According to r2SCAN+U, Al<sub>2</sub>Ti<sub>3</sub>O<sub>5</sub> [P-1, triclinic] has an energy above competing phases of 89 meV/atom and a states at Fermi level of 0.11 per eV per atom.
At the r2SCAN level, Zr<sub>4</sub>TaB<sub>2</sub> [I4/mcm, tetragonal] shows a formation energy of -0.21 eV per atom.
At the r2SCAN level, ScVO<sub>3</sub> [R-3, rhombohedral] shows a shear modulus of 82 GPa and a Young's modulus of 216 GPa.
According to a learned potential, on a structure that the potential relaxed and DFT didn't, Y<sub>5</sub>AgGa<sub>4</sub> [P4/m, tetragonal] has a volume by a learned potential, on a structure that it relaxed and DFT didn't of 23.50 Å³ per atom, a formation energy by a learned potential, on a structure that it relaxed and DFT didn't of -0.587 eV per atom and an energy above rivals by a learned potential, on a structure that it relaxed and DFT didn't of 56 meV per atom.
According to r2SCAN+rVV10, PdCrSe<sub>3</sub> [P2<sub>1</sub>/m, monoclinic] has a volume of 19.6 Å³ per atom.
At the r2SCAN+rVV10 level, PtSb<sub>2</sub>S<sub>4</sub> [P2<sub>1</sub>/m, monoclinic] shows a volume of 23.9 Å³ per atom.
At the r2SCAN level, Sc<sub>3</sub>AlN<sub>4</sub> [R-3m, rhombohedral] shows a density of 4.27 g/cm³, an energy above competing phases of 110 meV/atom and a cohesive energy of 6.29 eV/atom.
According to r2SCAN+rVV10, LaAgMgSe<sub>3</sub> [Pnma, orthorhombic] has a formation energy of -1.47 eV per atom.
At the r2SCAN level, ScZr<sub>3</sub>N<sub>5</sub> [Pbam, orthorhombic] shows a density of 5.82 g/cm³, an energy above competing phases of 60 meV/atom and a cohesive energy of 6.84 eV/atom.
According to PBEsol, Cr<sub>3</sub>Ga [Pm-3n, cubic] has a density of 8.04 g/cm³, an energy above competing phases of -28 meV/atom and a states at Fermi level of 0.67 per eV per atom.
According to r2SCAN, Sr<sub>3</sub>Zr<sub>2</sub>O<sub>7</sub> [I4/mmm, tetragonal] has a shear modulus of 80 GPa and a Young's modulus of 202 GPa.
According to r2SCAN, Mn<sub>2</sub>FeO<sub>3</sub> [Ibam, orthorhombic] has a magnetic moment of 0.00 μB per atom.
Experimentally, Ba2YCu3O6 (P4/mmm) has a density of 6.19 g/cm³ (tetragonal oxygen-defect perovskite, single crystal, X-ray density from cell, single-crystal X-ray diffraction). According to r2SCAN, tetragonal Ba<sub>2</sub>YCu<sub>3</sub>O<sub>6</sub> has a density of 6.13 g/cm³ and a cohesive energy of 5.21 eV/atom.
At the r2SCAN level, NbFe<sub>2</sub>Rh<sub>3</sub> [P-4m2, tetragonal] shows a density of 10.37 g/cm³, an energy above competing phases of 44 meV/atom, a cohesive energy of 5.69 eV/atom and a states at Fermi level of 0.59 per eV per atom.
At the r2SCAN level, Sr<sub>3</sub>ZrO<sub>5</sub> [P-1, triclinic] shows a density of 4.98 g/cm³, an energy above competing phases of 47 meV/atom and a cohesive energy of 6.08 eV/atom.
At the an optimally tuned hybrid (PBE-based, with a spin-orbit correction) level, CaLaThB3N6 [P-1] shows a calculated excess of the least direct gap over the band gap, by the optimally tuned hybrid of 0.04 eV.
According to r2SCAN, Zn2O [Cmc21] has a magnetic moment of 0.00 μB per atom.
At the r2SCAN level, a Hf<sub>4</sub>Ta<sub>2</sub>ReC<sub>3</sub>N<sub>2</sub>(10-19) slab [P6<sub>3</sub>/mmc, hexagonal] shows a surface energy of 2.62 J/m².
According to r2SCAN+U, LuCuO3 [Pnma] has a bulk modulus of 196 GPa.
At the r2SCAN+rVV10 level, PbAuInO<sub>5</sub> [Pna2<sub>1</sub>, orthorhombic] shows a density of 10.31 g/cm³, an energy above competing phases of 54 meV/atom, a cohesive energy of 3.99 eV/atom and a states at Fermi level of 0.07 per eV per atom.
At the r2SCAN+rVV10 level, Sn<sub>2</sub>BiF [P-1, triclinic] shows a volume of 28.5 Å³ per atom.
At the r2SCAN+U level, LiNiO<sub>2</sub> [P2<sub>1</sub>/c, monoclinic] shows a magnetic moment of 0.00 μB per atom.
According to r2SCAN+U+rVV10, Fe<sub>6</sub>O<sub>11</sub>H<sub>4</sub> [C2, monoclinic] has a magnetic moment of 0.00 μB per atom.
At the r2SCAN level, Mn2Cu [I4/mmm] shows a density of 7.18 g/cm³, a cohesive energy of 3.57 eV/atom and a states at Fermi level of 0.256 per eV per atom.
According to r2SCAN+U+rVV10, RuSiO<sub>6</sub> [P-3, trigonal] has a magnetic moment of 0.00 μB per atom.
According to r2SCAN, GdV [C2/c, monoclinic] (remark: the magnetic order is undecided) has a largest atomic moment of 7.60 μB, a magnetisation of 1.55 T and a size of the spin polarisation at Fermi level of 7 %.
According to r2SCAN+rVV10, Cr<sub>2</sub>SnSe<sub>5</sub> [C2, monoclinic] has a volume of 22.2 Å³ per atom.
According to r2SCAN, Mo3B [Cmcm] has a volume of 13.0 Å³ per atom.
According to r2SCAN+rVV10, BeSn2N2 [P63/mmc] has a calculated band gap of 1.16 eV.
At the PBEsol level, a VSn<sub>2</sub>(001) slab [Fddd, orthorhombic] shows a surface energy of 1.18 J/m².
At the r2SCAN+DMFT at 600 K with a fixed double counting level, Mo<sub>3</sub>Mn<sub>2</sub>C [R3, rhombohedral] (double counting: fixed, bands: r2scan, kelvin: 600) shows a magnetic ions' share of the states at the poorer edge of the gap by DMFT, taken as 0 if there is no gap or a wide band sets it of 0.00 %.
At the r2SCAN level, a HfCuSi(013) slab [Pnma, orthorhombic] shows a surface energy of 2.07 J/m².